First-principles data

Calculations on Ti2Pd2InGa (P-6m2) with SCAN yield a calculated band gap of 0.00 eV.